Simulation summary

crystal; symmetry; case; measured; method; result
Ba2TiVO6; No. 123; double counting: following, kelvin: 600; -; PBEsol+DMFT at 600 K; magnetic-ion character at the poorer band edge in DMFT, set to 0 if gapless or if a wide band determines the gap 0.0 %
Y2V2Co15; R-3m; -; -; DFT (r2SCAN); ΔH_f -0.07 eV/atom
FeGaS3; No. 36; -; -; hybrid DFT (HSE06); computed minimum direct band gap 2.33 eV
HfTa2O7; Aem2; -; -; DFT-PBE; atomic volume 10.4 Å³ per atom
Rb2TcI6; No. 87; -; -; r2SCAN+rVV10; computed E_gap 1.20 eV
Mo5O14Cl2; Cm; -; -; r2SCAN+rVV10; ΔH_f -1.96 eV/atom
Li3Co2RuO6; C2/m; -; -; DFT (r2SCAN); "density 5.47 g/cm^3; E_compound − E_competing phases 62 meV atom⁻¹; atomisation energy per atom 4.74 eV/atom"
delta′-NbN; No. 194; -; NbN (cubic, Fm-3m): linear thermal expansion coefficient 10.1 10⁻⁶/K (293 to 1273 K); r2SCAN, quasi-harmonic to first order; "r²SCAN orientation-averaged coefficient of linear thermal expansion at 300 K 4.9 10⁻⁶/K; mean linear CTE (300–1000 K, r2SCAN) 6.1 10⁻⁶/K; Grüneisen γ (300 K, r²SCAN) 1.66; r2SCAN thermal pressure coefficient at 300 K 4.78 MPa/K"
La2PI; No. 194; -; -; r2SCAN+rVV10; "density 5.86 g/cm^3; atomisation energy per atom 5.07 eV/atom; DOS at E_F 0.358 per eV per atom"
CsMnP; No. 129; -; -; r2SCAN+rVV10; ΔH_f -0.69 eV/atom
Ca2YCu3Ge3; No. 189; -; -; DFT-PBE; atomic volume 19.8 Å³ per atom
Ag2BaHg2O4; No. 125; -; -; DFT (r2SCAN); net magnetic moment μ 0.00 Bohr magnetons per atom